Simulation summary

With r²SCAN, we obtain for SmInS3 (Pmc21) a formation energy of -1.58 eV/atom.